Simulation summary

DFT-HSE06 gives a (100)-oriented Gd2MoO6 surface (#15) (top layer O, then O and Gd, from the bulk band edges) a conduction band minimum below the vacuum level of 3.28 eV.

DFT-r2SCAN predicts that a (101)-oriented CuFeSb surface (#129) (top layer Cu, then Fe) has a surface energy σ of 1.21 J/m².

DFT-r2SCAN gives a (001)-oriented Cu2Ge2Y surface (#139) (top layer Y, then Ge and, on the other side, top layer Ge, then 2 Cu) a surface energy averaged over both terminations of 1.56 J/m² and a mean direction-averaged surface stress (tensile positive) of -0.4 N/m.

DFT-r2SCAN predicts that the (100) surface of SrCu4SbP2 (P4/mmm) (ending in half a plane of Cu2P2 over SrCu2Sb) has an out-of-plane displacement of outer copper atoms (positive away from the slab centre) of -0.38 Å and an out-of-plane displacement of outer phosphorus atoms (positive away from the slab centre) of -0.19 Å.

DFT-r2SCAN gives the (110) surface of SiO2 (I-43m) (ending in half a plane of O over 2 Si) an occupied surface-state level above the bulk VBM of 3.35 eV, an empty surface state depth below E_C of 0.75 eV and a direction-averaged surface stress (tensile positive) of 0.1 N/m.

r2SCAN with HSE06 band edges gives interstitial O in Ruddlesden-Popper Sr2TiO4 (I4/mmm) a ZPL energy for hole capture by the -2 charge state of 2.20 eV, a Franck-Condon shift d_FC for capture of a hole by a center of charge -2 of 1.10 eV, an average vibrational quantum for hole capture by a center of charge -2 of 38 meV, a HR factor S, lower limit (h⁺ capture, charge state -2) of 28.9, a classical barrier ΔE_b for non-radiative hole capture in the -2 charge state of 0.28 eV and a photoluminescence peak energy for radiative recombination of a valence-band hole with the defect in charge state -2 of 1.10 eV.

DFT-r2SCAN predicts that a dilute Rh impurity in AlB2-type B2Sc (remark: it replaces Sc; with a chemical potential of -2.66 eV for the replaced atom) has a ΔH_sol (elemental solute reference) of -0.76 eV.

DFT-r2SCAN predicts that the vacancy-Cl pair (V_Se–Cl_Se) in SeZn (remark: the host may rearrange around Cl_Se–v_Se(+1)) has a (3+/1+) level relative to the valence band maximum of 0.53 eV.